DFT results

* trigonal In3NbMoS4 (space group P3m1): vdW-DF3-opt2 density 5.77 g/cm³, energy above competing phases 52 meV/atom, states at Fermi level 0.43 per eV per atom
* cubic TlTcO4 (space group P2_13): r²SCAN+rVV10 density 5.79 g/cm³, energy above competing phases 18 meV/atom, cohesive energy 4.85 eV/atom
* triclinic Cs2Na3(CN2)2(N3) (space group P1): r2SCAN density 3.03 g/cm³, energy above competing phases 45 meV/atom, cohesive energy 4.23 eV/atom
* orthorhombic TlBi (space group Cmcm): r²SCAN+rVV10 density 10.20 g/cm³, energy above competing phases 79 meV/atom, cohesive energy 2.39 eV/atom, states at Fermi level 0.47 per eV per atom
* In2TeS (space group R-3m): r2SCAN density 6.18 g/cm³, energy above competing phases 168 meV/atom, cohesive energy 2.93 eV/atom, states at Fermi level 0.50 per eV per atom
* CuScSe2 (space group P3m1): r2SCAN density 5.29 g/cm³, energy above competing phases 12 meV/atom, cohesive energy 4.53 eV/atom [expt.: CuScSe2 (trigonal, P-3): density = 5.39 g/cm³ (X-ray)]
* YSBr (space group Pmmn): optB86b-vdW density 3.84 g/cm³, energy above competing phases 3 meV/atom [expt.: density = 3.79 g/cm³ (FeOCl type, X-ray density)]
* tetragonal MgPo6Te2 (space group P4/nmm): r2SCAN density 7.57 g/cm³, energy above competing phases 84 meV/atom, cohesive energy 2.31 eV/atom, states at Fermi level 0.38 per eV per atom
* V4AlGeC2 (space group P-6m2): r2SCAN density 5.77 g/cm³, energy above competing phases 4 meV/atom, cohesive energy 5.73 eV/atom, states at Fermi level 0.42 per eV per atom
* GdCo2NiB2 (space group Cmmm): r2SCAN density 8.98 g/cm³, energy above competing phases 38 meV/atom, cohesive energy 5.49 eV/atom, states at Fermi level 0.25 per eV per atom
* monoclinic Tl4BSe2SCl (space group Cm): r2SCAN density 6.52 g/cm³, energy above competing phases 48 meV/atom, cohesive energy 3.22 eV/atom
* monoclinic TeIBr (space group P2_1/c): optB86b-vdW density 4.77 g/cm³, energy above competing phases 117 meV/atom
* TaV2 Laves phase (space group Fd-3m): r2SCAN density 10.50 g/cm³, energy above competing phases 15 meV/atom, cohesive energy 5.89 eV/atom, states at Fermi level 1.72 per eV per atom
* H2O (space group Cmc21): r2SCAN density 0.98 g/cm³, energy above competing phases -351 meV/atom, cohesive energy 3.55 eV/atom [expt.: density = 0.92 g/cm³ (ice XI (orthorhombic)); H2O (ice, P63/mmc): cohesive energy = 977.22 kJ/mol (270 K, enthalpy of atomisation from thermochemical data)]
* trigonal InTe (space group P-3m1): r²SCAN+rVV10 density 5.63 g/cm³, energy above competing phases -36 meV/atom, cohesive energy 3.01 eV/atom [expt.: InTe (I4/mcm): density = 6.29 g/cm³ (298 K)]
* cubic LiPtAl2 (space group Fm-3m): r2SCAN density 7.69 g/cm³, energy above competing phases -23 meV/atom, cohesive energy 4.50 eV/atom, states at Fermi level 0.23 per eV per atom
* tetragonal NbBe2B2 (space group P4/mbm): r2SCAN density 4.73 g/cm³, cohesive energy 5.04 eV/atom, states at Fermi level 0.339 per eV per atom
* ScSI (space group Pmmn): r²SCAN+D4 density 3.77 g/cm³, energy above competing phases -13 meV/atom
* rhombohedral Ca4BN3H2 (space group R-3m): r2SCAN density 2.28 g/cm³, energy above competing phases 53 meV/atom, cohesive energy 4.41 eV/atom
* Hg2GeSe2S2 (space group C2): r2SCAN density 6.44 g/cm³, energy above competing phases 30 meV/atom, cohesive energy 2.54 eV/atom
* orthorhombic RbTlP2Se6 (space group Imm2): r²SCAN+rVV10 density 4.78 g/cm³, energy above competing phases 8 meV/atom, cohesive energy 3.09 eV/atom
* monoclinic AlReO4 (space group C2/m): r2SCAN density 7.90 g/cm³, energy above competing phases 2 meV/atom, cohesive energy 6.13 eV/atom
* cubic W3Pt (space group Pm-3n): r2SCAN density 19.77 g/cm³, energy above competing phases 163 meV/atom, cohesive energy 7.36 eV/atom, states at Fermi level 0.88 per eV per atom
* tetragonal Zr2NbIn (space group P4/mmm): r²SCAN+rVV10 density 7.78 g/cm³, energy above competing phases 74 meV/atom, cohesive energy 5.54 eV/atom, states at Fermi level 1.00 per eV per atom
* monoclinic AcTeBr (space group P2_1/c): r2SCAN density 5.89 g/cm³, energy above competing phases 69 meV/atom, cohesive energy 4.46 eV/atom
* rhombohedral LiCu9Zn7Al2 (space group R3m): PBEsol density 7.67 g/cm³, states at Fermi level 0.24 per eV per atom
* tetragonal ScOCl (space group P4/nmm): r2SCAN density 3.20 g/cm³, energy above competing phases 90 meV/atom, cohesive energy 5.91 eV/atom
* K2HfS2F2 (space group C2/m): r²SCAN+rVV10 density 4.08 g/cm³, energy above competing phases -51 meV/atom, cohesive energy 5.00 eV/atom
* cubic MoReBe4 (space group F-43m): r2SCAN density 8.81 g/cm³, energy above competing phases -13 meV/atom, cohesive energy 5.13 eV/atom, states at Fermi level 0.16 per eV per atom
* orthorhombic HoLuNb2C4 (space group Imma): r2SCAN density 9.30 g/cm³, energy above competing phases 1 meV/atom, states at Fermi level 0.15 per eV per atom
* tetragonal Hf2ReAg (space group P4/mmm): r2SCAN density 14.54 g/cm³, energy above competing phases -2 meV/atom, cohesive energy 6.04 eV/atom, states at Fermi level 0.75 per eV per atom
* hexagonal ZrCoGa (space group P-62m): r2SCAN density 7.86 g/cm³, energy above competing phases 5 meV/atom, cohesive energy 4.94 eV/atom, states at Fermi level 0.60 per eV per atom